Computed values

We ran ωB97M-V//r2SCAN+rVV10 on the reaction O-VOCl2* + H2O → O-VCl2(OH)2* (addition across a double bond; following O-H* + VOCl3 → O-VOCl2* + HCl; the grafted V is bonded to one O of the surface) on α-cristobalite SiO2(101) with 4.9 single silanols per nm² (1.63 nm² cell) (remark: not checked against measurements) and found that its reactant adsorption energy (negative if bound) is -0.67 eV, its product energy referenced to the separated reactants is 0.68 eV and its reaction energy ΔE, separated reactants → product, at the most favorable site found is 0.43 eV.
We ran RPBE//r2SCAN+rVV10 on the etch step (*N)2Si(OH)2 + H2O(g) → (*N)Si(OH)3 + *NH (H2O breaking the Si-N back bond, with a neighbouring group of the surface as the proton's relay; once the site has reacted with 1 H2O) on β-Si3N4(10-10) with 4.5 NH2 and 4.5 NH per nm² (1.32 nm² cell) (remark: not checked against measurements) and found that its E_ads of the reactant (negative if bound) is -0.26 eV, its relative energy of the product (separated reactants = 0) is 0.18 eV and its ΔE_rxn (separated reactants → product, best site found) is -0.02 eV.
When the etch step F2(g) → 2 F (together on a further Ge), with the surface's Ge-Ge parted (the first reaction of F2 near the Ge-Ge dimer bond of (*Ge)2(*GeH)GeF) on Ge(100)-(2×1), with one H on each dimer atom (1.28 nm² cell) is calculated with HSE06-D3(BJ)//r2SCAN+rVV10 (remark: not checked against measurements; a state is metallic, and so sensitive to the k-mesh; a state may be no true minimum; a structure isn't fully relaxed; its electronic state is in doubt), the E_ads of the reactant (negative if bound) is -0.03 eV.
When the etch step (*Si)(*SiH)2Si(CH3) + HF(g) → (*Si)(*SiH)SiF(CH3) + *SiH2 (HF breaking the Si-Si chain bond) on Si(110):H (1 H per top Si) (supercell cross-section 1.25 nm²) is calculated with r2SCAN+rVV10 (remark: not checked against measurements), the E_ads of the reactant (negative if bound) is -0.19 eV, the relative energy of the product (separated reactants = 0) is 0.19 eV and the ΔE_rxn (separated reactants → product, best site found) is 0.08 eV.
We ran RPBE//r2SCAN+rVV10 on the reaction O-H* + Al2Me6 → O-Al2Me5* + CH4 (first ligand exchange) on hydroxylated Al2O3(0001) of the α phase, with 15.3 bridging OH groups per nm² (slab area 1.37 nm² per cell) (remark: not checked against measurements; a bond of the adsorbed molecule has already changed; that state lies past the path's highest saddle) and found that its E_ads before reaction (negative = bound) is 0.18 eV.
We ran r2SCAN+rVV10 on the ligand transfer Cl* + Htfac → tfac* + HCl (tfac = trifluoroacetylacetonate), which hands tfac to a top Hf atom (originally bonded to 4 O and 3 Cl) on chlorinated monoclinic HfO2(-111), with 9.2 Cl per nm² (1.31 nm² cell) (remark: not checked against measurements; includes the strain of a crowded layer) and found that its reactant adsorption energy before reaction (negative means binding) is -0.55 eV.
We ran r2SCAN+rVV10 on the reaction H2O → OH* + H* (dissociative adsorption) on adsorbate-free Ti(0001) (periodic surface cell, 1.19 nm²) (remark: not checked against measurements; r2SCAN+rVV10's magnetism here may be an artefact) and found that its reactant adsorption energy (negative if bound) is -0.70 eV, its product energy referenced to the separated reactants is -3.51 eV and its reaction energy ΔE, separated reactants → product, at the most favorable site found is -3.95 eV.